Ir-Cu compound IrCu3 (space group Pm-3m, #221) | DFT-PBEsol | lowest zone-centre optic mode frequency (negative when imaginary): 150.7 cm-1 | electron-phonon coupling strength λ: 0.252 | electron mean free path at room temperature: 8.621 nm
AlHCl (space group I4/mmm) | DFT-r2SCAN | lowest zone-centre optic mode frequency (negative when imaginary): -38.17 cm-1 | ε_∞ (isotropic average): 3.623 | direction-averaged n(0): 1.903 | optical birefringence (extraordinary minus ordinary): -0.314
Mg-Hf-Au compound MgHf2Au3 (space group P4/mmm, #123), P = 5 GPa | PET-OMat-S (machine-learned potential) | lowest zone-centre optic mode frequency (negative when imaginary): 53.94 cm-1
TlHF2 (space group R-3m), -0.5% uniaxial strain along [0001] | DFT-r2SCAN | lowest zone-centre optic mode frequency (negative when imaginary): 55.58 cm-1 | ε_∞ (isotropic average): 2.374 | direction-averaged n(0): 1.541 | optical birefringence (extraordinary minus ordinary): -0.021
In4CuSb4S (space group R3m, #160), in the CdIn4Sb4S lattice | DFT-PBEsol | lowest zone-centre optic mode frequency (negative when imaginary): -111.5 cm-1
InAlO3 (indium aluminum oxide) (space group R-3, #148) | DFT-PBEsol | lowest zone-centre optic mode frequency (negative when imaginary): 142.7 cm-1 | ε_∞ (isotropic average): 4.179 | mean κ_lat (T = 300 K): 12.40 W m-1 K-1 | in-plane (⊥ c) lattice thermal conductivity at room temperature: 11.91 W m-1 K-1 | c-axis lattice thermal conductivity at room temperature: 13.37 W m-1 K-1 | isotropic average of the lattice thermal conductivity tensor at room temperature in the absence of isotopic disorder: 12.41 W m-1 K-1
MgZn3STe3 (space group Amm2) | optPBE-vdW | lowest zone-centre optic mode frequency (negative when imaginary): 37.51 cm-1
InGaPAs (space group P3m1), +0.8% biaxial strain in the (10-10) plane | DFT-PBEsol | lowest zone-centre optic mode frequency (negative when imaginary): 33.36 cm-1
Ti-Ni compound TiNi2 (space group Fd-3m, #227), -1.6% [001] uniaxial strain | DFT-r2SCAN | lowest zone-centre optic mode frequency (negative when imaginary): -32.80 cm-1
wurtzite CdS (space group P63mc), +1.5% shear strain between [0001] and [1-100] | Stillinger-Weber (force field) | lowest zone-centre optic mode frequency (negative when imaginary): 96.39 cm-1
Ca3MoO6 (calcium molybdenum oxide) (space group R-3, #148) | DFT-r2SCAN | lowest zone-centre optic mode frequency (negative when imaginary): 111.8 cm-1
PtSSe (space group P3m1, #156), P = 2 GPa | rVV10 | lowest zone-centre optic mode frequency (negative when imaginary): 30.53 cm-1
Sc-Nb-Mn compound ScNb2Mn3 (space group P4/mmm, #123), P = 4 GPa | DFT-r2SCAN (remark: doubtful: the cells may be in different spin or electronic states, so their differences needn't come from the stated change) | lowest zone-centre optic mode frequency (negative when imaginary): 76.46 cm-1
SnPb5S5Te (space group P3m1, #156) | r²SCAN+rVV10 | lowest zone-centre optic mode frequency (negative when imaginary): 20.43 cm-1
α-Ta2C | DFT-HSE06 | lowest zone-centre optic mode frequency (negative when imaginary): 133.8 cm-1
NiPtSn2 (space group P-3m1), on the lattice of NiPtBi2 | DFT-HSE06 | lowest zone-centre optic mode frequency (negative when imaginary): 89.82 cm-1
LiI (lithium iodide) (space group P-3m1, #164), +1% [1-100] uniaxial strain | rev-vdW-DF2 | lowest zone-centre optic mode frequency (negative when imaginary): 47.36 cm-1
ordered Al0.5In0.5N (space group P-4m2, #115), +1% [100] uniaxial strain | SOGGA11 | lowest zone-centre optic mode frequency (negative when imaginary): 199.5 cm-1
Pt3O8 (space group R-3) | DFT-r2SCAN | lowest zone-centre optic mode frequency (negative when imaginary): 159.1 cm-1
Zr-In compound ZrIn6 (space group Fm-3m, #225) | MACE-MPA-0 (machine-learned potential) | lowest zone-centre optic mode frequency (negative when imaginary): 33.67 cm-1
CuAuAgIn2 (space group P3m1) | DFT-r2SCAN | lowest zone-centre optic mode frequency (negative when imaginary): 50.37 cm-1
KLuS2 (potassium lutetium sulfide) (space group R-3m, #166), in the KInS2 lattice | SOGGA | lowest zone-centre optic mode frequency (negative when imaginary): 105.2 cm-1
RaMgPH (space group P3m1) | DFT-r2SCAN | lowest zone-centre optic mode frequency (negative when imaginary): 120.2 cm-1
TiTe3 (titanium telluride) (space group P21/m, #11), P = 8 GPa | rVV10 | lowest zone-centre optic mode frequency (negative when imaginary): 44.22 cm-1